| Formula | Space group | Case | Theory | Remark | Result | experiment |
|---|---|---|---|---|---|---|
| amorphous In-Ga-Zn-O (In:Ga:Zn = 1:2:1) | - | O atom (bonded to 4 In; 2.93 Å from the defect) at an O vacancy holding one H (charge -1; as H on metal; the missing O was bonded to 1 In, 2 Ga and 1 Zn; nearest metals Ga at 1.8 Å, In at 2.0 Å, In at 2.2 Å, Zn at 2.5 Å and In at 3.2 Å) | r2SCAN | not checked against measurements; a learned potential made the glass; the structure isn't a minimum in HSE06; metals trap two of the electrons, and in HSE06 such forms are almost never as stable as charge +1; without the cell's charged background, about 0.2 eV higher per unit of positive charge; with the core hole its sign may differ | initial-state chemical shift of the O 1s binding energy from its mean in the defect-free film -0.24 eV; initial-state ΔBE(O 1s) vs. the same atom without the defect -0.21 eV | - |
| solid CH3NOSi (SMILES O=C=N[SiH3]) | - | crystalline molecular solid, Pnma symmetry, primitive-cell Z = 4 | rev-vdW-DF2 | this method missed its lab check on differences between like compounds; this functional's sublimation energies depend on the pseudopotentials | static sublimation energy without vibrational contributions 47.5 kJ mol⁻¹; enthalpy of sublimation at 298 K 41.5 kJ mol⁻¹; cohesive energy of the crystal relative to unrelaxed molecules 49.2 kJ mol⁻¹; negative of the monomer deformation energy in the crystal (−E<sub>def</sub>) -1.6 kJ mol⁻¹ | - |
| Si3Ge (P-4m2) with P on 4.17% of the Si sites (1.5×10²¹ cm⁻³) | - | ordered alloy, periodic array of neutral dopants, site beside 4 Si, at the undoped r2SCAN lattice, site symmetry -42m, no spin-orbit coupling | LAK on r2SCAN geometries | the same calculation in HSE06 missed its lab check; another form is close in energy, and other methods may prefer it; the sampled k-points may miss some valleys | optical effective mass m*<sub>opt</sub> of the dopant-free host with as many extra electrons and a uniform neutralizing background 0.473 m₀; unscreened free-carrier plasma energy of the undoped crystal with as many electrons and a uniform neutralising background 2.10 eV | - |
| adsorbed TiI on Si–Ti-terminated C54-TiSi<sub>2</sub>(131) (lattice constants ordered a < b < c) | - | - | rev-vdW-DF2 | - | Bader charge on the adsorbate (net) 0.50 e; change in work function due to adsorption of one adsorbate per 1.11 nm² 0.02 eV; ω<sub>max</sub> of the adsorbate (harmonic) 275 cm⁻¹ | - |
| F-exchanged Si(111):Cl (one Cl per top Si atom) with 0.9 Cl per nm² converted to F | - | cell area 1.15 nm² | HSE06//r2SCAN+rVV10 | r2SCAN+rVV10 missed its lab check on level shifts | E<sub>v</sub> of the slab's upper half relative to E<sub>vac</sub> -6.33 eV; LUMO energy of the top half of the slab with respect to the vacuum level -4.70 eV | - |
| bare NiAl(110) | - | C atom (bonded to 3 H and C; one of 3 alike) of intact adsorbed AlEt3, coverage 1.08 per nm² | r2SCAN on r2SCAN+rVV10 geometries | the hole is probably overscreened in this small cell; a charge-transfer final state, so the main line may lie higher | QTAIM charge of C in the presence of the core hole, including the hole's charge -1.05 e; adsorbate's uptake of Bader electrons in response to core ionisation (overstates the charge transfer) 0.51 | - |
| In_Al in the surface plane of γ-TiAl(110) (Al termination) | - | planes indexed using the cell with four atoms | BEEF-vdW on rescaled rev-vdW-DF2 geometries | the same calculation in rev-vdW-DF2 missed its lab check on pure metals | ΔE<sub>sub</sub> (In from InH<sub>3</sub>(g) − 3/2 H<sub>2</sub>(g), Al to Al(s)) -2.08 eV; segregation energy relative to the equivalent site 5.5 Å below the surface (negative if this site is favored) -0.87 eV | - |
| the reaction SiHN(CH3)2* → N(CH3)2* + SiH* on Ni-terminated δ-Ni2Si(100) (axes b < a < c) | - | - | RPBE//rev-vdW-DF2 | not checked against measurements | reaction energy with each species adsorbed separately 0.52 eV | - |
| hydroxylated α-cristobalite SiO<sub>2</sub>(101) (single silanols, 4.9 OH/nm²) | - | surface O atom (bonded to Si, and to Zr of the adsorbate; 0.3 Å below the adsorbate-free surface's top heavy atom) beside reacted Zr(NMe2)4 (turned into C8H26N4Zr (with H2 from the slab, on O)), surface concentration Γ = 0.61 nm⁻² | r2SCAN+rVV10 | other products may be lower | O-Si bond distance 1.60 Å; O(surface)-Zr(adsorbate) bond distance 2.03 Å | - |
| splitting of a free RhCl(PF3) molecule into neutral Rh(PF3) and Cl fragments | - | - | ωB97M-V//ωB97X-D3(BJ) | not checked against measurements; a ground state's spin is unsure | bond dissociation energy D_0 3.10 eV | - |
| SiCl4 adsorbed on Si-terminated NiSi2(111) | - | - | rev-vdW-DF2 | this method missed its lab check on binding energies | Gibbs adsorption energy within the harmonic approximation at 200 °C and 10 Pa 0.77 eV; Gibbs adsorption energy within the harmonic approximation at 300 °C and 10 Pa 1.00 eV; Gibbs adsorption energy within the harmonic approximation at 400 °C and 10 Pa 1.23 eV | - |
| hydroxylated m-HfO<sub>2</sub>(001) (7.6 bridging OH nm⁻²) | - | etch step *Hf + *OH + HF(g) + H2O(g) → *Hf-F + H2O(g) + H2O(g) (HF turning OH into H2O, with H2O as the proton's relay), cell area 1.06 nm² | HSE06-D3(BJ)//r2SCAN+rVV10 | not checked against measurements; other bonds change too | minimum ΔE<sub>rxn</sub> over the sites sampled (separated reactants → separated products) -0.40 eV | - |
| amorphous InGaZnO4 (cooled at 3 K/ps) | - | O atom (bonded to 1 In, 2 Ga and 1 Zn; 2.80 Å from the defect) at an O vacancy holding two H (charge +2; as one H on metal and a hydroxyl; the missing O was bonded to 1 In, 1 Ga and 2 Zn; nearest metals Ga at 1.9 Å, Zn at 2.1 Å, Zn at 2.5 Å, In at 2.6 Å and Ga at 3.5 Å) | LAK on r2SCAN geometries | such values missed their lab check; a learned potential made the glass; includes a lasting rearrangement of the glass | ¹⁷O quadrupole coupling C_Q (eQV_zz/h) -3.56 MHz | - |
| Kr–Te pair (neutral atoms, isolated) | - | head-on impact, CM-frame energies, lowest electronic state obtained | scalar-relativistic MP2 | not checked against measurements | closest-approach distance at 1000 eV 0.690 Å; closest-approach distance at 3000 eV 0.4835 Å | - |
| gas-phase reaction BCl2(OEt) → BCl(OEt) + Cl | - | - | a collision-limit estimate on PBE0-D3(BJ) | not checked against measurements | log10 of an upper bound on the high-pressure rate constant in s⁻¹ at 200 °C -37.1; log10 of an upper bound on the high-pressure rate constant in s⁻¹ at 300 °C -27.6; log10 of an upper bound on the high-pressure rate constant in s⁻¹ at 400 °C -20.9 | - |
| free-standing 2H-MoS<sub>2</sub> monolayer with H at the S site | - | - | rev-vdW-DF2 | - | lowest-energy charge state for a mid-gap Fermi level 0.00 e | - |
| CHNH* dissociation to CNH* + H* at the (110) surface of molybdenum | - | - | RPBE//rev-vdW-DF2 | - | forward barrier E<sub>a</sub>,fwd, referenced to the adsorbed reactant 1.11 eV | - |
| ZrB<sub>2</sub> (zirconium boride) | P6/mmm | - | r2SCAN | - | a 3.168 Å; cell parameter along the c axis 3.551 Å | a = 3.167, c = 3.529 Å |
| N dangling bond (backed by three Ga) near the interface of HfO<sub>2</sub> on GaN(0001) | - | interface 2 (HfO<sub>2</sub> on N-polar GaN(000-1)), 1.2 Å into the GaN | HSE06 | one site in one model | net magnetic moment (spin only) in charge state -1 0.00 μ_B; d<sub>min</sub> of the N atom (bond to Ga, q = -1) 1.903 Å; partial charge of the nitrogen atom from intrinsic atomic orbitals, charge state -1 -0.92 e | - |
| insertion MoO<sub>2</sub>Br<sub>2</sub>(g) + SiF<sub>2</sub>(g) → MoO<sub>2</sub>(SiBrF<sub>2</sub>)Br(g) | - | - | ωB97X-D3(BJ) | a species has a lower, rearranged form | entropy of reaction at 298 K and 1 bar -155.3 J/(mol K); ZPE correction to ΔH<sub>rxn</sub> 6.4 kJ mol⁻¹ | - |
| gaseous WCl3(NH2) | - | name: amidotrichlorotungsten | PBE0-D3(BJ)//ωB97X-D3(BJ) | the singlet is spin-contaminated, so the true gap is probably about twice this | ΔE<sub>elec</sub>(singlet − triplet) 0.25 eV | - |
| initially clean Al(111) after adsorption of 3.6 Br atoms per nm² | - | cell area 0.83 nm² | r2SCAN+rVV10 | - | number of cleaved back bonds in the supercell 0.0 | - |
| gas-phase reaction Al2Me6 → 2 AlMe3 | - | - | a collision-limit estimate on CCSD(T)//PBE0-D3(BJ) | not checked against measurements | log10 of an upper bound on the high-pressure rate constant in s⁻¹ at 200 °C 10.3; log10 of an upper bound on the high-pressure rate constant in s⁻¹ at 300 °C 11.8; log10 of an upper bound on the high-pressure rate constant in s⁻¹ at 400 °C 12.7 | - |
| amorphous In-Ga-Zn-O (In:Ga:Zn = 2:1:1) | - | In atom (bonded to 6 O; 3.78 Å from the defect) at an O vacancy holding two H (charge 0; as two H on metals; the missing O was bonded to 1 In, 1 Ga and 1 Zn; nearest metals Zn at 1.5 Å, Ga at 2.0 Å, In at 2.2 Å, Ga at 2.8 Å and Zn at 3.7 Å) | r2SCAN | such values missed their lab check, which had only other elements; a learned potential made the glass | ¹¹⁵In NQCC (C_Q) 149 MHz; EFG asymmetry parameter η 0.66 | - |
| RuAl (ruthenium monoaluminide) | Pm-3m | interstitial Cl (Cl<sub>i</sub>) diffusion, p(Cl<sub>2</sub>) = 1 bar, dilute-solution approximation, compound formation neglected | RPBE + harmonic transition-state theory on rescaled r2SCAN geometries and vibrations | not checked against measurements; the small cell strains the saddle, raising its energy | log10 P (permeability in atoms/m/s, T = 100 °C) -65.9; log10 P (permeability in atoms/m/s, T = 400 °C) -28.6; log10 P (permeability in atoms/m/s, T = 800 °C) -11.3 | - |
| gas-phase dissociation FeCpH(CO) → FeH(CO) + Cp | - | - | r2SCAN-D4//ωB97X-D3(BJ) | not checked against measurements | bond dissociation energy D_0 3.30 eV | - |
| clean (100) surface of TiN | - | C atom (bonded to H and 2 C; one of 5 alike) of intact adsorbed aniline, surface concentration Γ = 0.86 nm⁻² | RPBE ΔSCF on r2SCAN+rVV10 geometries | its lab check passed, but had no case like this | C 1s core-level binding energy relative to E<sub>F</sub> (calibrated against one experimental peak) 285.08 eV | - |
| NbCl<sub>2</sub>⁺ + F + 2e⁻ channel in electron ionization of gaseous NbFCl<sub>2</sub> | - | - | B2GP-PLYP-D3(BJ)//ωB97X-D3(BJ) | not checked against measurements | 0 K thermochemical limit for the reaction 13.84 eV | - |
| Cu<sub>2</sub>O(100) at a bridging OH coverage of 5.6 nm⁻² (a proxy for the native oxide on Cu) versus amorphous SiO<sub>2</sub> at a surface OH coverage of 4.1 nm⁻² | - | initial uptake of (2,4-dimethylpentadienyl)(ethylcyclopentadienyl)ruthenium with no inhibitor, partial pressure of the precursor: 10 Pa | transition-state theory on optB88-vdW//r2SCAN+rVV10 (no better than guessing on published processes) | r2SCAN+rVV10 missed its lab check on sticking probabilities; first steps on ideal surfaces, not a film's selectivity; one patch of a glass that a learned potential made; the limits are for a further step that takes 1 s or no time; the slab has a lower form; this approach missed its lab check on selectivity; uptake on SiO2 is rough; uptake on oxidised Cu may be too low | lower bound on log₁₀(r_Cu,ox/r_SiO<sub>2</sub>) for oxidized Cu at 150 °C -6.9; upper bound of the log10 uptake-rate ratio of oxidised Cu to SiO<sub>2</sub> at 150 °C -2.7 | - |
| migration of atomic nitrogen into the Al-terminated (001) face of θ-phase CuAl<sub>2</sub> | - | N coverage 1.4 atoms/nm², from the most stable surface site to the most stable subsurface site up to 2.15 Å deep | rev-vdW-DF2 | not checked against measurements | overall activation energy (no ZPE) 1.47 eV; ΔE<sub>ZPE</sub> (transition state minus initial state) -0.03 eV; preexponential factor A at 300 °C 8.4e+12 s⁻¹ | - |
| O vacancy decorated with 2 H atoms near the amorphous HfO<sub>2</sub>/amorphous InGaZn<sub>4</sub>O<sub>7</sub> interface | - | 5.4 angstroms inside the HfO<sub>2</sub> (amorphous) from interface 1 | HSE06 | one site in one model; shallow levels aren't counted; the passivant doesn't stay bonded at the defect; the defect moves or rebonds away from this site | charge state stable throughout the band gap of amorphous InGaZn<sub>4</sub>O<sub>7</sub> 4 e | - |
| the gas-phase reaction W(CO)5 → W(CO)4 + CO | - | - | a collision-limit estimate on ωB97M(2)//PBE0-D3(BJ) | not checked against measurements | log10 of an upper bound on the high-pressure rate constant in s⁻¹ at 200 °C -2.4; log10 of an upper bound on the high-pressure rate constant in s⁻¹ at 300 °C 1.2; log10 of an upper bound on the high-pressure rate constant in s⁻¹ at 400 °C 3.7 | - |